DFT results

* CaPd2SnSi in I4mm: MACE-MPA-0 (machine-learned potential) volume 20.2 Å³ per atom
* La2AgAuIn6 in P4mm, 2 + 2 superlattice: vdW-DF3-opt1 (remark: doubtful: differences from other cells or methods may come from unequal k-meshes, smearings or other settings) density of states within about 0.4 eV of the Fermi level 0.353 states/eV per atom
* TaSbRh6 in P4/mmm, 2 + 2 superlattice: optB88-vdW density of states within about 0.4 eV of the Fermi level 0.681 states/eV per atom
* VWNi8 in Pmmn, 2/2 SL: r2SCAN volume 11.2 Å³ per atom
* MnSeTe, ultrathin sheet, parallel bilayer, Se-on-Se stacking: HSE06 net moment 1.02 μB per atom
* Pd6SeS in Amm2, 1 + 1 superlattice: LDA (remark: doubtful: it includes the strain energy of another functional's geometry) energy of formation -0.19 eV per atom
* BaSrCa4SeTe5 in C2/m, 2/2 SL: PBEsol (remark: doubtful) mean electron mass 0.35 electron masses
* TaSeS in R3m, 2/2 SL: LDA density of states within about 0.4 eV of the Fermi level 0.499 states/eV per atom
* Mg2HgAs2 in P3m1: HSE06 energy of formation -0.42 eV per atom
* VRu3 in Pm-3m: PBEsol volume 13.3 Å³ per atom
* NbRu in P4/mmm: LDA (remark: doubtful: it includes the strain energy of another functional's geometry) energy of formation -0.16 eV per atom
* Zr2B in R-3m: MACE-MPA-0 (machine-learned potential) energy of formation -0.47 eV per atom
* fcc cobalt: LDA net moment 1.51 μB per atom [observed: saturation moment per atom 1.7 μB (fcc, bulk phase value)]
* Nb4Pt in R-3m: r2SCAN density of states within about 0.4 eV of the Fermi level 0.975 states/eV per atom
* Fe3AlSi2 in P4/mmm: r2SCAN density of states within about 0.4 eV of the Fermi level 0.593 states/eV per atom
* ordered KBr0.5Cl0.5 in P4/mmm, 1/1 SL: G0W0+BSE binding energy of the lowest direct exciton 0.983 eV, energy of the lowest bright exciton 6.837 eV, refractive index at 589 nm with excitons 1.619
* GePoS in P21/m: LDA density of states within about 0.4 eV of the Fermi level 0.501 states/eV per atom
* ordered Na0.5Li0.5TaO3 in R3, 1/1 SL: WC mean electron mass 0.86 electron masses
* Cs2AuCuTe2 in C2/m: r2SCAN+D4 energy of formation -0.73 eV per atom
* Ca2In2S5, ultrathin sheet, parallel-stacked bilayer, S on top of In: HSE06+D3 calculated smallest direct gap 1.829 eV, binding energy of the two layers 0.203 J/m²
* Pt2B in P63/mmc: TPSS calculated band gap 0.00 eV
* Zr2CoNiGe2 in P21/c, 2/2 SL: r2SCAN energy of formation -0.74 eV per atom
* HfZrSn2S8 in P2/m, 1 + 1 superlattice: r2SCAN+D3(BJ) mean distance from Zr to its 6 nearest neighbours 2.574 Å, mean distance from Hf to its 6 nearest neighbours 2.553 Å
* LiPdAu in Imma, 1/1 SL: PET-MAD-S 1.6 (machine-learned potential) volume 17.9 Å³ per atom
* NbWFe2Co8 in P-4m2, 1/1 SL: PBEsol net moment 0.98 μB per atom
* Co4Al4GaGe in P-3m1, 1/1 SL: PBEsol energy of formation -0.42 eV per atom
* MoFePt2 in P4/mmm: PBEsol bulk modulus 260 GPa
* MnCu4ZnInGa in P4/mmm, 1/1 SL: HISS density of states within about 0.4 eV of the Fermi level 0.199 states/eV per atom, spin polarisation near the Fermi level -7.32 %, largest spin moment on one atom 4.312 μB
* CdSiAsP in P-4, 2 + 2 superlattice: HSE06 volume 22.5 Å³ per atom
* ordered PbS0.25Se0.25Te0.5 in R-3m: PET-MAD-S 1.6 (machine-learned potential) bulk modulus 45 GPa
* ordered Cd0.5Hg0.5S in R3m: LDA volume 24.5 Å³ per atom
* CsBaSb in P4/nmm: HSE06 volume 53.5 Å³ per atom